Calculated properties

We ran r2SCAN on cleavage on the (0001) plane of Bi (bismuth) in R-3m, No. 166 (A7 lattice, split between adjacent planes of atoms spaced 2.53 Å apart) and found that its cleavage stress σ at an opening of 0.15 Å (unrelaxed) is 0.86 GPa, its cleavage stress σ at an opening of 0.3 Å (unrelaxed) is 1.36 GPa, its cleavage stress σ at an opening of 0.45 Å (unrelaxed) is 1.65 GPa, its cleavage stress σ at an opening of 0.6 Å (unrelaxed) is 1.80 GPa, its cleavage stress σ at an opening of 0.69 Å (unrelaxed) is 1.81 GPa and its cleavage stress σ at an opening of 0.8 Å (unrelaxed) is 1.79 GPa.

When a slab model of the monoclinic Hf0.5Zr0.5O2 (111) surface (P21/c, free-standing, 10 cation layers) (clean surfaces, Hf and Zr occupying alternate lattice planes) is calculated with r2SCAN+rVV10 (remark: not checked against measurements), the effective co-ordination number of cation layer 1, counting inwards from the face whose vacuum level is higher is 5.5, the effective co-ordination number of cation layer 2, counting inwards from the face whose vacuum level is higher is 6.7, the effective co-ordination number of cation layer 3, counting inwards from the face whose vacuum level is higher is 6.7, the effective co-ordination number of cation layer 4, counting inwards from the face whose vacuum level is higher is 6.7, the effective co-ordination number of cation layer 5, counting inwards from the face whose vacuum level is higher is 6.7 and the effective co-ordination number of cation layer 6, counting inwards from the face whose vacuum level is higher is 6.7.

We ran RPBE//r2SCAN+rVV10 on the reaction GaCl2* + F* → Ga vacancy + GaFCl2(g) at a top Ga atom (originally bonded to 6 F) on hexacoordinate site on the (01-12) face of GaF3 (periodic surface cell, 2.01 nm² in area) (remark: not checked against measurements; a state may be metastable) and found that its desorption energy of the volatile etch product is 0.92 eV.

We ran ωB97M(2)//PBE0-D3(BJ) on the gas-phase reaction Ta(NEt)Cl3 → Ta(NEt)Cl2 + Cl and found that its DH_298 (bond dissociation enthalpy) is 475.1 kJ mol⁻¹.

When CH2OH(ads) → HCHO(ads) + H(ads) on the Mo(110) surface is calculated with optB88-vdW//rev-vdW-DF2 (remark: not checked against measurements), the reaction energy relative to isolated adsorbed species, without coadsorbate interactions is -1.23 eV.

We ran ωB97M-V/SMD//B3LYP-D4 with 12 explicit outer waters plus a DLPNO-CCSD(T) correction found without them on the ionization of [GaCl3(H2O)] in water to its conjugate base [GaCl3(OH)]⁻ and H⁺ (remark: the same calculation in ωB97M-V/SMD missed its lab check; the method's mean absolute error on like measurements is 1.9 log units) and found that its −log K_a at 25 °C is 2.0.

We ran r2SCAN+rVV10 on the 180° ferroelectric domain wall parallel to (100) in the polar orthorhombic (Pca2_1) phase of ZrO2 (with the tetragonal pattern reversed and the polar layers in register, strained across the polar axis by 0% along a and +1.5% along b) (remark: not checked against measurements) and found that its calculated band-gap energy (of a single domain, on the supercell's k-mesh) is 4.39 eV, its calculated band-gap energy (with the walls, on the supercell's k-mesh) is 4.12 eV, its valence band maximum relative to that of a single domain is 0.18 eV and its conduction band edge relative to a single domain's is -0.09 eV.

When stepped Ru(10-15) with one Ru atom at a depth of 0.8 Å replaced by O (oxygen relaxes away from the ideal site) is calculated with RPBE on rescaled rev-vdW-DF2 geometries (remark: the same calculation in rev-vdW-DF2 missed its lab check on pure metals; metastable, as the impurity lies lower away from the site), the substitution energy of O for Ru (O referenced to gas-phase H2O minus H2, Ru to solid Ru) is 1.44 eV and the segregation energy relative to the equivalent site 3.9 Å below the surface (negative if this site is favored) is -2.49 eV.

When the reaction Ru(tmm)(CO)3 → Ru(tmm)(CO)2* + CO (Ru(tmm)(CO)3 = tricarbonyl(trimethylenemethane)ruthenium) on a-Ta2O5 with an OH site density of 4.7 sites/nm² (A = 1.27 nm², P = 10 Pa) is calculated with transition-state theory on r2SCAN+rVV10 (remark: this method missed its lab check on sticking probabilities; one patch of a glass that a learned potential made; the slab has a lower form), the base-10 logarithm of the per-site net rate in s⁻¹ at 150 °C, assuming no competing reactions is -9.7, the base-10 logarithm of the per-site net rate in s⁻¹ at 250 °C, assuming no competing reactions is -8.0, the base-10 logarithm of the per-site net rate in s⁻¹ at 350 °C, assuming no competing reactions is -6.9 and the base-10 logarithm of the per-site net rate in s⁻¹ at 450 °C, assuming no competing reactions is -6.0.

We ran transition-state theory on rev-vdW-DF2//r2SCAN+rVV10 on the reaction O-H* + HfCp(OMe)3 → O-Hf(C5H5)(OMe)2* + MeOH (HfCp(OMe)3 = (cyclopentadienyl)trimethoxohafnium) on a-TiO2 with an OH site density of 4.1 sites/nm² (A = 1.46 nm², P = 10 Pa) (remark: not checked against measurements; one patch of a glass that a learned potential made; with estimated vibrations) and found that its E_a for desorption of the gaseous product (Arrhenius, 250 °C) is 1.15 eV and its log10 of the first-order rate constant for desorption of the gaseous product in s⁻¹ at 250 °C is 7.4.

When the aqueous cleavage of the Si-O bond of Si(OH)2-O in the ring Si(OH)2O(SiH2O)4 (a cluster model of SiO2) by HF2⁻ (associative pathway, 3 additional explicit waters, etchant concentration 1 mol/L) is calculated with r2SCAN-D4/SMD//B3LYP-D4 (remark: this method missed its lab check), the ΔG‡(25 °C, largest rise from reactants or any earlier minimum) is 41.3 kJ mol⁻¹ and the log10(k_Eyring/s⁻¹) per bond at 25 °C with 1 mol/L etchant is 5.6.

When a cluster of 2 Ta atoms on the bare AlN(10-10) surface (best structure from the search, no reaction with the substrate) is calculated with rev-vdW-DF2 (remark: the same calculation in r2SCAN+rVV10 missed its lab check; rests on an intact structure that is metastable against reacting with the surface), the excess energy per atom relative to the bulk metal is 2.85 eV and the average binding energy per atom of the supported cluster, free-atom reference (positive = bound) is 5.40 eV.